Relaxed structures from a DFT study of interstitial H near the interface of amorphous La2O3 on amorphous HfO2

They can include metastable forms and reference structures, such as a clean host or a free molecule. Learned potentials proposed many of the starting structures, and made any amorphous part.

A periodic cell (HHf40La36O134, charge -1), relaxed in HSE06:
211
Lattice="11 0 0 0 11 0 0 0 24.8596" pbc="T T T"
La 1.954 9.254 0.065
O 4.443 6.212 0.303
Hf 9.627 7.169 0.306
O 8.277 2.239 0.359
La 1.143 4.812 0.432
O 0.517 7.535 0.834
La 7.608 10.607 0.906
O 0.723 10.911 0.854
La 4.466 1.97 1.11
O 8.801 8.565 1.4
O 0.322 2.982 1.506
La 7.554 4.407 1.467
O 5.888 8.668 1.542
O 9.539 5.601 1.595
O 2.856 8.659 2.027
O 6.083 0.65 2.317
O 4.327 3.716 2.534
La 4.069 5.97 2.792
O 1.578 5.613 2.852
La 0.827 0.747 2.977
O 6.436 5.851 2.986
O 3.31 0.859 3.135
La 4.577 9.809 3.193
La 0.872 7.862 3.26
O 9.504 0.239 3.416
La 7.742 7.803 3.409
O 8.14 3.534 3.558
La 10.652 4.179 3.577
La 7.61 1.277 4.088
O 9.839 7.802 4.379
O 1.126 9.929 4.425
O 1.105 2.545 4.478
O 6.643 9.523 4.518
La 3.564 2.738 4.584
O 3.929 8.24 4.94
O 4.16 5.059 5.016
La 6.573 4.649 5.141
O 5.853 2.404 5.505
O 7.332 6.799 5.606
La 9.929 9.996 5.653
O 10.4 4.406 5.775
O 8.588 0.866 6.213
La 2.682 10.341 6.218
O 0.748 7.405 6.532
La 5.75 8.308 6.457
La 2.755 6.322 6.598
La 9.561 6.419 6.615
O 2.857 1.806 6.704
La 0.57 2.59 6.857
O 5.091 10.429 7.147
O 0.636 10.639 7.138
H 7.837 4.66 7.196
La 6.682 1.113 7.473
O 9.167 8.723 7.573
O 1.79 4.401 7.72
O 3.138 8.514 7.772
O 4.463 5.496 8.064
La 3.876 3.256 8.388
La 0.648 8.676 8.511
O 6.504 2.836 8.973
O 9.698 6.038 8.957
O 5.951 8.004 9.087
O 0.497 2.188 9.247
La 4.37 9.814 9.388
O 7.495 10.995 9.456
La 7.754 4.755 9.602
La 8.126 8.786 9.629
O 4.295 1.143 9.662
La 0.566 4.823 9.921
O 1.799 6.955 10.006
O 2.112 10.145 9.97
La 4.09 6.472 10.071
La 9.663 0.944 10.172
O 10.268 9.601 10.331
O 2.842 3.828 10.439
O 9.356 3.483 10.576
La 2.087 1.274 10.734
La 6.048 1.866 11.146
O 5.797 4.197 11.22
O 3.943 8.515 11.571
La 1.347 8.765 11.726
O 7.829 5.969 11.773
O 8.274 1.246 12.059
O 0.029 1.296 12.207
O 7.666 9.556 12.331
O 3.805 1.648 12.383
O 0.917 4.67 12.435
O 4.355 5.887 12.442
O 10.774 7.127 12.384
La 3.116 3.877 12.8
La 9.616 3.254 12.867
Hf 6.354 5.174 12.879
La 8.652 7.695 13.117
O 2.015 10.709 13.189
O 7.209 3.35 13.378
Hf 4.21 7.702 13.367
Hf 7.993 0.037 13.567
O 5.999 0.79 13.606
O 2.201 7.504 13.607
O 6.213 7.221 13.707
Hf 0.72 6.175 13.826
Hf 3.856 0.388 13.996
Hf 0.376 0.552 14.099
O 9.833 9.9 14.135
O 4.386 9.453 14.438
O 9.543 1.512 14.512
O 5.211 4.38 14.522
O 1.29 2.276 14.598
O 10.567 4.578 14.733
Hf 6.264 2.479 14.947
O 2.363 5.029 14.897
O 7.879 5.864 14.866
O 10.289 7.258 15.044
O 4.165 2.006 15.077
O 4.437 7.068 15.508
O 7.628 8.969 15.476
O 7.463 0.786 15.666
Hf 6.537 7.138 15.775
O 2.693 10.883 15.904
Hf 1.1 3.697 15.954
O 8.049 3.321 16.067
Hf 4.095 4.902 16.136
Hf 9.694 8.964 16.063
O 10.96 0.046 16.183
Hf 9.387 5.481 16.16
Hf 3.931 9.122 16.426
O 5.1 0.029 16.488
Hf 9.254 1.467 16.626
O 5.439 3.023 16.882
O 2.881 3.435 16.872
O 0.39 5.669 16.899
Hf 6.818 10.277 17.033
O 8.688 7.221 17.073
Hf 3.755 1.54 17.174
O 10.672 2.902 17.17
O 5.911 5.585 17.225
O 2.212 8.394 17.203
O 5.735 8.469 17.237
O 8.813 10.482 17.435
Hf 1.427 10.371 17.547
O 3.333 6.051 17.654
O 10.824 8.982 17.734
Hf 7.103 3.667 17.863
O 8.731 4.913 18.047
O 1.833 1.394 18.052
O 7.929 1.848 18.214
Hf 1.42 6.609 18.308
O 3.471 10.348 18.262
O 1.416 4.538 19.022
Hf 4.824 6.271 18.981
O 6.23 10.346 18.982
O 4.601 1.718 19.146
O 10.123 1.071 19.213
Hf 0.563 2.657 19.179
Hf 8.872 6.553 19.189
O 8.458 8.536 19.232
Hf 9.842 10.036 19.334
O 10.842 6.989 19.64
O 0.924 10.311 19.559
O 6.835 6.544 19.654
O 7.011 3.432 19.865
O 4.431 4.582 19.86
Hf 4.455 10.826 19.942
O 2.709 6.67 20.09
O 4.772 7.968 20.085
Hf 6.67 8.665 20.154
O 9.932 3.347 20.315
Hf 8.441 1.887 20.363
Hf 5.245 2.87 20.808
Hf 2.423 4.709 20.84
O 8.447 10.774 20.787
O 1.712 2.651 20.854
O 3.143 9.685 21.145
O 10.335 9.164 21.246
O 9.06 5.912 21.282
O 5.717 9.992 21.402
O 0.636 5.254 21.501
Hf 1.22 9.989 21.473
O 4.117 1.096 21.653
O 6.699 1.714 21.659
Hf 3.604 7.689 21.842
O 7.551 7.991 21.803
Hf 10.808 7.065 21.93
O 3.713 3.53 22.064
Hf 10.12 4.079 22.276
O 6.094 4.287 22.287
O 9.092 2.234 22.409
O 1.531 8.168 22.423
Hf 7.337 5.982 22.473
Hf 8.555 9.615 22.541
O 2.991 5.887 22.581
O 1.101 0.476 22.697
O 5.367 6.739 22.688
Hf 2.458 2.075 22.862
Hf 4.998 10.772 23.118
O 9.689 8.125 23.347
O 0.645 3.165 23.371
O 8.387 4.44 23.387
Hf 7.266 2.618 23.488
Hf 4.488 4.812 23.631
O 4.11 8.879 23.64
O 10.61 5.805 23.651
O 6.701 9.495 23.821
O 9.08 10.786 23.967
O 3.377 0.642 24.124
O 6.067 1.024 24.221
O 7.41 6.667 24.421
O 3.069 3.482 24.456
La 10.476 1.496 24.586
Hf 5.692 7.806 24.629
O 5.875 3.677 24.736

A periodic cell (Hf40La36O134), relaxed in r2SCAN:
210
Lattice="11 0 0 0 11 0 0 0 24.8596" pbc="T T T"
La 1.949 9.263 0.049
O 4.429 6.2 0.309
Hf 9.631 7.17 0.307
O 8.251 2.223 0.357
La 1.147 4.826 0.431
O 0.531 7.507 0.822
La 7.612 10.608 0.908
O 0.692 10.895 0.878
La 4.442 1.973 1.115
La 7.532 4.415 1.4
O 8.821 8.564 1.427
O 0.294 3.006 1.535
O 9.529 5.615 1.617
O 5.887 8.617 1.58
O 2.871 8.645 2.033
O 6.05 0.609 2.325
O 4.326 3.742 2.531
La 4.053 6.035 2.794
O 1.568 5.644 2.948
La 0.798 0.784 2.982
O 6.439 5.849 3.023
O 3.276 0.877 3.156
La 4.564 9.808 3.222
La 0.865 7.898 3.263
O 9.477 0.195 3.413
La 7.748 7.801 3.408
O 8.105 3.493 3.482
La 10.567 4.213 3.592
La 7.583 1.245 4.082
O 9.82 7.771 4.407
O 1.129 9.967 4.447
O 1.034 2.609 4.515
La 3.507 2.786 4.579
O 6.683 9.499 4.576
O 3.937 8.178 4.937
O 4.194 5.067 5.02
La 6.574 4.608 5.052
O 5.832 2.39 5.49
La 9.923 10.032 5.671
O 10.04 4.322 5.831
O 7.366 6.646 5.786
O 8.626 0.93 6.239
La 2.69 10.387 6.237
O 0.77 7.521 6.473
La 5.759 8.253 6.52
La 2.775 6.369 6.555
La 9.655 6.497 6.603
O 2.835 1.809 6.704
La 0.489 2.572 6.874
O 5.09 10.405 7.149
O 0.624 10.734 7.169
La 6.668 1.107 7.471
O 1.721 4.455 7.645
O 9.161 8.774 7.604
O 3.162 8.517 7.813
O 4.484 5.552 8.032
La 3.889 3.294 8.34
La 0.676 8.739 8.534
O 6.524 3.009 8.769
O 9.628 6.035 8.932
O 5.984 8.002 9.1
O 0.504 2.266 9.28
La 4.406 9.834 9.426
O 7.433 0.058 9.518
O 4.352 1.203 9.617
La 7.712 4.837 9.666
La 8.126 8.814 9.682
La 0.553 4.84 9.932
O 1.749 6.982 10.001
O 2.128 10.186 9.973
La 4.035 6.465 10.077
La 9.674 0.978 10.185
O 2.869 3.927 10.409
O 10.285 9.622 10.36
O 9.29 3.486 10.58
La 2.11 1.314 10.736
La 6.085 1.868 11.158
O 5.823 4.198 11.219
O 3.93 8.518 11.577
O 7.843 5.957 11.788
La 1.326 8.804 11.764
O 8.301 1.246 12.085
O 0.053 1.317 12.214
O 7.667 9.57 12.322
O 3.849 1.643 12.359
O 0.922 4.663 12.443
O 10.78 7.109 12.373
O 4.357 5.883 12.455
La 3.118 3.87 12.832
La 9.617 3.272 12.894
Hf 6.352 5.182 12.911
La 8.662 7.703 13.125
O 2.037 10.738 13.185
O 7.198 3.342 13.38
Hf 4.209 7.705 13.377
Hf 8.012 0.034 13.59
O 6.014 0.788 13.604
O 2.197 7.522 13.634
O 6.216 7.228 13.707
Hf 0.722 6.178 13.843
Hf 3.878 0.386 13.994
Hf 0.4 0.573 14.123
O 9.861 9.9 14.129
O 4.406 9.455 14.437
O 9.561 1.518 14.532
O 5.213 4.391 14.532
O 1.304 2.299 14.615
O 10.573 4.58 14.744
O 7.871 5.845 14.846
O 2.366 5.047 14.909
Hf 6.265 2.474 14.956
O 10.288 7.257 15.042
O 4.157 2.024 15.056
O 4.443 7.078 15.518
O 7.63 8.986 15.456
O 7.474 0.804 15.672
Hf 6.555 7.145 15.784
O 2.691 10.885 15.893
Hf 1.105 3.717 15.983
O 8.062 3.355 16.075
Hf 4.101 4.913 16.15
Hf 9.697 8.955 16.06
O 10.965 0.047 16.197
Hf 9.359 5.438 16.169
Hf 3.94 9.118 16.424
O 5.103 0.048 16.473
Hf 9.266 1.466 16.659
O 5.434 3.023 16.882
O 2.89 3.446 16.888
O 0.371 5.684 16.905
Hf 6.817 10.292 17.041
O 8.645 7.199 17.053
Hf 3.75 1.546 17.172
O 10.658 2.928 17.172
O 5.914 5.589 17.232
O 2.216 8.393 17.194
O 5.745 8.478 17.249
O 8.816 10.468 17.432
Hf 1.429 10.365 17.544
O 3.319 6.06 17.658
O 10.83 8.948 17.733
Hf 7.087 3.676 17.874
O 1.827 1.397 18.04
O 8.736 4.898 18.074
O 7.887 1.834 18.207
Hf 1.401 6.636 18.303
O 3.475 10.345 18.261
O 1.405 4.534 19.014
Hf 4.814 6.276 18.984
O 6.231 10.364 18.987
O 10.104 1.072 19.142
O 4.589 1.722 19.143
Hf 0.562 2.655 19.178
Hf 8.861 6.546 19.198
O 8.449 8.533 19.218
Hf 9.837 10.033 19.323
O 0.919 10.321 19.557
O 6.825 6.534 19.666
O 10.831 6.988 19.653
O 7.008 3.438 19.874
O 4.422 4.581 19.854
Hf 4.45 10.826 19.946
O 2.692 6.675 20.098
O 4.757 7.982 20.076
Hf 6.662 8.662 20.147
Hf 8.427 1.883 20.347
O 9.927 3.331 20.314
Hf 5.23 2.867 20.803
Hf 2.407 4.707 20.835
O 8.453 10.779 20.775
O 1.704 2.635 20.853
O 10.323 9.154 21.24
O 3.137 9.689 21.161
O 9.045 5.895 21.285
O 5.723 9.99 21.408
O 0.621 5.246 21.499
Hf 1.207 9.986 21.473
O 6.686 1.696 21.644
O 4.106 1.096 21.66
Hf 3.591 7.683 21.842
O 7.541 7.984 21.8
Hf 10.8 7.063 21.93
O 3.699 3.531 22.061
Hf 10.102 4.074 22.278
O 6.089 4.28 22.278
O 9.078 2.225 22.407
O 1.518 8.164 22.428
Hf 7.325 5.976 22.474
Hf 8.543 9.613 22.528
O 2.966 5.886 22.593
O 1.077 0.47 22.704
O 5.354 6.731 22.686
Hf 2.447 2.069 22.861
Hf 4.982 10.758 23.12
O 0.637 3.17 23.369
O 8.371 4.429 23.411
O 9.677 8.126 23.35
Hf 7.247 2.598 23.468
Hf 4.475 4.808 23.62
O 4.103 8.867 23.647
O 10.594 5.799 23.657
O 6.693 9.477 23.834
O 9.074 10.781 23.957
O 3.35 0.622 24.129
O 6.052 1.013 24.217
O 7.403 6.66 24.433
O 3.054 3.47 24.456
La 10.46 1.499 24.586
Hf 5.682 7.799 24.64
O 5.849 3.66 24.716

A periodic cell (HHf80La72O268, charge +1), relaxed in HSE06:
421
Lattice="11 11 0 -11 11 0 0 0 24.8596" pbc="T T T"
La -9.032 9.197 0.087
La 1.986 9.245 0.083
La 1.254 15.77 0.183
O 4.457 6.176 0.285
Hf -1.386 7.138 0.315
O 4.415 17.159 0.312
Hf -1.311 18.151 0.322
La 1.106 4.754 0.439
O -2.714 13.213 0.361
O 8.275 13.181 0.364
O 0.498 7.564 0.819
La 7.566 10.593 0.845
La -3.376 10.522 0.933
O -10.286 10.832 0.896
O 0.765 10.942 0.868
O 0.613 18.349 0.852
La -6.509 12.929 1.118
La 4.396 12.954 1.086
La -3.425 15.398 1.397
O -2.094 19.6 1.387
O 0.296 2.925 1.543
La -3.401 4.346 1.456
O -2.209 8.485 1.481
O 5.938 8.631 1.521
O 0.301 14.176 1.507
O -1.427 5.564 1.609
O -5.117 8.566 1.598
O -1.559 16.729 1.757
O 2.89 8.545 2.05
O -8.13 8.638 2.056
O -4.918 11.561 2.325
O 6.023 11.627 2.258
O 3.82 14.753 2.413
O -6.612 14.682 2.557
La 4.004 5.955 2.692
O 1.548 5.591 2.83
O -4.601 16.841 2.925
La 4.073 16.953 2.877
La 0.797 11.739 2.993
La -10.136 11.754 2.994
O -4.601 5.701 3.065
La 0.8 7.841 3.21
La -6.418 9.749 3.248
La 4.613 9.771 3.174
O -7.67 11.846 3.212
O 3.269 11.777 3.163
La -3.199 18.746 3.3
La 0.846 18.954 3.323
O -1.53 11.204 3.377
O -2.832 3.456 3.531
La -3.302 7.684 3.463
O -2.848 14.53 3.51
La -0.303 15.251 3.532
La -0.404 4.129 3.608
O 9.626 11.242 3.573
O 1.524 16.813 3.755
La 7.593 12.196 4.025
La -3.398 12.305 4.029
O -1.2 7.775 4.423
O 6.778 9.503 4.434
O 1.074 9.903 4.376
O -1.215 18.86 4.448
O 1.104 2.585 4.527
O -9.825 9.961 4.501
O 0.981 13.584 4.505
La 3.516 13.714 4.544
O -4.384 9.358 4.564
La -7.469 13.764 4.587
O -7.089 8.057 4.934
O 4.111 5.118 4.964
La -4.537 15.657 4.951
O 4.291 15.904 5.042
O 4.041 8.388 5.067
La -4.389 4.496 5.263
O 5.82 13.254 5.272
O -5.129 13.416 5.474
La -1.081 10.03 5.616
La 9.893 10.076 5.68
O -3.657 17.618 5.656
O -0.838 4.34 5.837
O -3.629 6.618 5.825
H -1.844 14.397 5.885
O -1.222 15.129 5.969
La 2.77 10.298 6.14
O 8.454 11.872 6.216
O -2.379 11.979 6.17
La -8.325 10.467 6.258
La 2.601 17.328 6.347
O 0.826 7.487 6.486
La -5.329 8.168 6.536
La 6.064 8.452 6.483
La -1.299 6.502 6.596
La 2.877 6.455 6.589
La -1.479 17.592 6.623
O 0.616 18.532 6.6
O 2.887 12.825 6.706
O -8.113 12.868 6.748
La 0.589 2.663 6.907
La 0.629 13.376 6.927
O -5.884 10.397 7.135
O 5.107 10.485 7.142
O 0.657 10.772 7.069
O -10.404 10.775 7.187
O 8.628 8.719 7.424
La -4.327 12.116 7.439
La 6.597 12.264 7.441
O -1.742 8.784 7.59
O 1.651 15.415 7.578
O 1.804 4.511 7.688
O -7.934 8.651 7.793
O 3.082 8.657 7.827
O 4.245 16.764 7.909
O 6.472 14.542 7.983
O 4.531 5.591 8.072
La 3.902 14.445 8.284
La -7.061 14.351 8.393
La 0.687 8.82 8.491
La 0.745 19.772 8.563
O -4.462 13.995 8.773
O -1.342 5.963 8.905
O -1.414 17.007 8.877
O -5.043 8.042 9.07
O 5.914 8.137 9.144
O 0.526 2.337 9.303
O 0.534 13.241 9.29
La -6.61 9.873 9.388
La 4.365 9.942 9.358
O -3.506 11.067 9.461
O 7.441 11.261 9.523
La -3.25 4.815 9.585
La -2.871 8.86 9.624
O -6.64 12.208 9.642
O 4.464 12.349 9.592
La 8.031 8.972 9.684
La -3.256 15.794 9.695
La 0.63 4.896 9.917
La 0.543 15.839 9.861
O 1.793 7.032 9.991
O -8.874 10.22 10.022
O 2.119 10.275 9.996
La 3.968 17.549 10.004
O 1.707 18.031 10.015
La 4.086 6.566 10.082
La -1.307 11.969 10.209
La 9.712 12.012 10.184
O -0.772 20.633 10.238
O -0.713 9.63 10.318
O 2.89 3.93 10.425
O 2.866 15.026 10.351
O -1.846 3.373 10.556
O -1.649 14.495 10.575
La -8.877 12.346 10.749
La 2.138 12.369 10.745
O 5.901 15.101 11.12
La -4.921 12.859 11.172
O -5.154 15.162 11.238
La 6.115 12.792 11.312
O -7.076 8.525 11.556
O 3.938 8.56 11.581
La 1.353 8.803 11.733
O -3.147 5.942 11.753
O -3.134 16.921 11.808
La 1.349 19.81 11.782
O -2.701 12.244 12.067
O 8.342 12.193 12.13
O 0.069 1.324 12.212
O 0.064 12.308 12.197
O 7.676 9.54 12.316
O -3.304 9.551 12.295
O 0.929 4.67 12.411
O 4.395 5.904 12.418
O -0.21 7.132 12.362
O -7.158 12.666 12.378
O 3.846 12.674 12.384
O 0.913 15.669 12.405
O 4.414 16.87 12.351
O -0.215 18.152 12.39
La 3.142 3.904 12.804
Hf -4.632 5.142 12.827
La 3.119 14.929 12.765
La -1.388 3.234 12.881
La -1.37 14.254 12.886
Hf -4.631 16.163 12.918
La -2.335 7.683 13.108
La -2.336 18.678 13.129
O -8.962 10.725 13.193
O 2.034 10.722 13.192
Hf -6.757 7.682 13.336
Hf 4.224 7.714 13.367
O -3.776 14.333 13.395
O 7.197 14.312 13.353
O 2.216 7.5 13.586
Hf -2.983 11.017 13.567
Hf 8.04 10.984 13.62
O -4.98 11.774 13.58
O 6.017 11.771 13.594
O 2.233 18.463 13.572
O -4.766 7.187 13.673
O 6.229 7.215 13.71
Hf 0.731 6.174 13.809
Hf 0.725 17.166 13.815
Hf -7.118 11.375 13.989
Hf 3.855 11.377 14.006
Hf 0.411 0.573 14.13
O -1.154 9.885 14.12
O 9.863 9.883 14.126
Hf 0.388 11.549 14.108
O -6.606 9.429 14.411
O 4.405 9.454 14.444
O -1.421 1.509 14.541
O -1.445 12.495 14.509
O -5.793 15.362 14.515
O 5.209 15.367 14.478
O 1.323 2.284 14.604
O 1.297 13.268 14.596
O -0.417 4.572 14.719
O -0.423 15.572 14.724
O -3.106 5.838 14.848
O 2.376 5.034 14.889
O 2.373 16.01 14.87
O -3.121 16.838 14.863
O -0.698 7.245 15.029
Hf -4.717 13.454 14.957
Hf 6.275 13.461 14.957
O -0.699 18.241 15.045
O -6.81 12.981 15.078
O 4.183 12.989 15.083
O -6.55 7.044 15.473
O 4.45 7.065 15.505
O -3.361 8.945 15.453
O 7.653 8.966 15.455
O -3.525 11.757 15.657
O 7.483 11.766 15.659
Hf -4.451 7.113 15.753
Hf 6.552 7.133 15.78
O -8.295 10.863 15.897
O 2.706 10.873 15.905
Hf 1.115 3.707 15.961
Hf 1.11 14.69 15.952
O -2.954 3.297 16.062
Hf 4.106 4.898 16.138
Hf -1.294 8.948 16.059
O -2.94 14.293 16.072
Hf 4.111 15.881 16.118
Hf -1.281 19.952 16.069
Hf -1.598 5.476 16.15
O -0.031 11.016 16.179
O 10.979 11.009 16.186
Hf -1.606 16.466 16.157
Hf -7.062 9.099 16.407
Hf 3.943 9.11 16.432
O -5.891 11 16.477
O 5.114 11.024 16.499
Hf -1.739 12.441 16.638
Hf 9.271 12.454 16.664
O 2.9 3.425 16.863
O 0.403 5.66 16.896
O -5.548 14.007 16.882
O 5.438 14.031 16.871
O 2.887 14.422 16.862
O 0.399 16.649 16.894
Hf -4.178 10.244 17.029
Hf 6.829 10.267 17.04
O -2.3 7.206 17.064
O -2.311 18.205 17.067
O -0.316 2.898 17.162
O -5.077 5.571 17.201
O -5.261 8.44 17.217
O 2.221 8.377 17.198
O 5.756 8.463 17.229
Hf -7.231 12.522 17.17
Hf 3.76 12.528 17.173
O -0.317 13.88 17.161
O -5.082 16.572 17.225
O 2.223 19.371 17.194
O -2.183 10.447 17.431
O 8.826 10.449 17.43
Hf -9.553 10.35 17.556
Hf 1.434 10.347 17.551
O 3.341 17.031 17.639
O 3.34 6.039 17.658
O -0.165 8.953 17.733
O -0.156 19.952 17.747
Hf -3.889 14.649 17.865
Hf 7.106 14.665 17.855
O -2.253 4.892 18.034
O -9.15 12.377 18.042
O -2.258 15.895 18.041
O 1.842 12.369 18.053
O -3.076 12.817 18.212
O 7.895 12.82 18.204
Hf 1.426 6.599 18.313
O -7.517 10.317 18.261
O 3.479 10.318 18.263
Hf 1.431 17.588 18.302
O 1.421 4.512 19.019
Hf 4.829 6.239 18.989
Hf -6.164 6.255 18.965
O -4.765 10.307 18.98
O 6.244 10.318 18.989
O 1.421 15.508 19.016
O -0.89 1.06 19.122
O -6.391 12.684 19.148
O 4.613 12.691 19.141
Hf 0.578 2.632 19.172
Hf -2.119 6.522 19.191
O -2.53 8.503 19.242
O 8.467 8.515 19.236
O -0.876 12.038 19.178
Hf 0.565 13.624 19.164
Hf -2.123 17.533 19.184
Hf -1.151 10 19.335
Hf 9.85 10.022 19.323
O -4.157 6.521 19.628
O -10.074 10.325 19.572
O 0.929 10.279 19.566
O -0.151 17.95 19.646
O -0.15 6.963 19.653
O -4.157 17.513 19.66
O 4.451 15.565 19.841
O 4.431 4.549 19.863
Hf -6.536 10.791 19.946
Hf 4.464 10.795 19.937
O -3.987 14.403 19.865
O 7.029 14.428 19.86
O 2.709 6.643 20.096
O -6.219 7.929 20.102
O 4.776 7.941 20.081
O 2.71 17.638 20.097
Hf -4.323 8.63 20.156
Hf 6.676 8.63 20.155
O -1.053 3.303 20.32
Hf -2.564 12.846 20.348
Hf 8.445 12.869 20.346
O -1.071 14.303 20.305
Hf 2.422 4.675 20.84
O -2.541 10.744 20.789
O 8.49 10.766 20.787
O 1.718 13.615 20.842
Hf -5.755 13.836 20.803
Hf 5.263 13.848 20.782
Hf 2.43 15.675 20.824
O 1.711 2.617 20.859
O -7.846 9.641 21.154
O 3.152 9.658 21.158
O -0.65 20.121 21.232
O -1.938 5.871 21.292
O -0.664 9.131 21.263
O -1.934 16.866 21.282
O -5.266 9.963 21.412
O 5.729 9.96 21.396
O 0.638 5.218 21.513
Hf -9.767 9.955 21.476
Hf 1.221 9.952 21.479
O 0.645 16.214 21.514
O 4.12 12.065 21.65
O -4.296 12.679 21.65
O 6.708 12.689 21.636
O -6.881 12.056 21.665
Hf 3.604 7.656 21.84
O -3.457 7.955 21.813
O 7.578 7.958 21.803
Hf -0.188 7.03 21.942
Hf -7.398 7.644 21.85
Hf -0.184 18.032 21.911
O 3.738 14.51 22.025
O -7.289 14.491 22.066
Hf -0.903 15.043 22.249
Hf -0.876 4.041 22.287
O -4.904 15.248 22.288
O 6.131 15.242 22.309
O -1.915 2.209 22.41
O 1.533 8.139 22.441
O -1.904 13.192 22.411
O 1.537 19.124 22.421
Hf -3.64 5.954 22.504
Hf -2.45 9.583 22.546
Hf 8.593 9.578 22.521
Hf -3.658 16.945 22.469
O 3.002 5.852 22.578
O 2.976 16.839 22.617
O -5.63 6.676 22.707
O 5.383 6.709 22.679
O -9.892 11.431 22.715
O 1.095 11.447 22.695
Hf 2.485 13.015 22.808
Hf -8.534 13.034 22.87
Hf -6 10.725 23.13
Hf 4.999 10.727 23.108
O 0.64 3.118 23.39
O -2.598 4.407 23.428
O -1.344 8.07 23.35
O 0.644 14.141 23.355
O -2.619 15.397 23.393
O -1.254 19.113 23.362
Hf -3.74 13.569 23.478
Hf 7.27 13.583 23.477
Hf 4.484 4.766 23.619
O 4.115 8.838 23.646
Hf 4.525 15.776 23.612
O -0.383 5.771 23.668
O -6.891 8.83 23.654
O -0.41 16.756 23.654
O 6.702 9.462 23.805
O -4.302 9.439 23.855
O 9.071 10.764 23.947
O -1.898 10.732 23.991
O -7.616 11.604 24.144
O 3.378 11.584 24.124
O -4.92 11.977 24.225
O 6.057 12.001 24.193
O 3.083 14.391 24.37
O -3.56 17.64 24.419
O 3.07 3.444 24.47
O -3.595 6.624 24.459
La -0.514 1.432 24.593
Hf 5.71 7.767 24.608
La -0.536 12.478 24.577
Hf -5.328 7.749 24.664
O -5.128 14.628 24.731
O 5.864 14.639 24.776
